DFT results

With r2SCAN ΔSCF, we obtain for the complex formed by a substitutional Te atom and a substitutional C atom (TeSi–CSi) in Si (silicon) (charge 0, atom: Si with 3 Si at 2.32 to 2.35 Å and 1 Te at 2.58 Å, 2.6 Å from the defect) (remark: such values missed their lab check; one k-point can split like atoms by about 0.3 eV; the frozen core may make Si's shifts 10 to 20% too large) a Si 2p BE shift vs. pristine crystal of 0.48 eV, an initial-state component of the silicon 2p XPS chemical shift, referenced to the defect-free host of 0.57 eV and a final-state relaxation contribution to the Si 2p BE shift from the perfect-lattice value of -0.09 eV.
Calculations on a Si atom (bonded to 1 F at 1.61 Å and 3 Si at 2.31 to 2.42 Å; bonded to the added F; 1.5 Å into the Si from the interface) at an O vacancy with added 2 F (charge 0; 0.4 Å into the amorphous SiO2 from the interface) in a stack of SiO2 on Si(001) (model 2) with PBEsol ΔSCF on HSE06 geometries (remark: atoms' shifts narrowly missed their lab check; one small model of the interface; the frozen core made Si's shifts 12% too large in test molecules) yield a Si 2p binding energy shift with respect to the same atom without the defect of -0.08 eV, an initial-state contribution to the Si 2p core-level shift relative to the same atom without the defect of -0.14 eV and a final-state contribution to the Si 2p core-level shift relative to the same atom without the defect of 0.06 eV.
Calculations on a Si atom (bonded to 4 O at 1.58 to 1.80 Å; 3.0 Å from the defect's centre; 3.8 Å into the amorphous SiO2 from the interface at the Si face (0001) of 4H-SiC) at an O vacancy (charge +2; 5.4 Å into the amorphous SiO2 from the interface at the Si face (0001) of 4H-SiC) in a stack of nitrided SiO2 on the polar faces of 4H-SiC with PBEsol ΔSCF on HSE06 geometries (remark: atoms' shifts narrowly missed their lab check; one small model of the interface; atoms move off their sites; a final state kept from drawing electrons into an empty level; the frozen core made Si's shifts 12% too large in test molecules; includes this model's interface dipole) yield a Si 2p CLS vs. the mean BE inside defect-free 4H-SiC of 4.34 eV, a Si 2p ΔBE (initial-state part, ref. mean BE inside 4H-SiC without the defect) of 3.03 eV and a total minus initial-state Si 2p core-level shift, both referenced to the mean line inside defect-free 4H-SiC of 1.31 eV.